First-principles data

Q: What does r2SCAN meta-GGA give for K3LuGe2O7 (space group P63/mmc)?
A: The ab-plane hole mass is 2.1 m_0.

Q: What does r2SCAN+rVV10 give for C24H18Cl2N4O2 (space group No. 2)?
A: The hole effective mass at 12° from the normal to the ac plane is 0.66 m_0, the effective mass of holes at 10° to the a-axis is 2.9 m_0 and the valence-band hole effective mass at an angle of 2° to the reciprocal axis c* is 29 m_0.

Q: What does r2SCAN+rVV10 give for C9H10O3 (space group No. 4)?
A: The hole effective mass along the b axis is 3.1 m_0, the hole effective mass along [101] is 5.9 m_0 and the hole effective mass at 8° from [10−1] is 12 m_0.

Q: What does r2SCAN meta-GGA give for ordered Cs0.25Li0.75Cl (space group No. 63)?
A: The c-axis hole mass mh,c is 0.99 m_0, the hole effective mass along the a axis is 1.6 m_0 and the hole effective mass along the b axis is 25 m_0.

Task: estimate the r2SCAN+U result for low-temperature 4H-strontium manganite.
Answer: hole effective mass along the b axis 1.6 m_0, hole effective mass along the a axis 1.8 m_0 and c-axis hole mass mh,c 3.4 m_0

Task: estimate the r2SCAN meta-GGA result for Ga5P3Se3 (space group No. 25).
Answer: hole effective mass along the a axis 0.30 m_0 and c-axis hole mass mh,c 1.8 m_0

Task: estimate the r2SCAN meta-GGA result for KEr(SeO4)2 (space group P-3).
Answer: ab-plane hole mass 12 m_0 and c-axis hole mass mh,c 9.7 m_0

Task: estimate the r2SCAN+rVV10 result for K3NbBr2Cl6 (space group No. 12).
Answer: hole effective mass along the b axis 3.8 m_0, c-axis hole mass mh,c 6.9 m_0 and hole effective mass along the a axis 8.6 m_0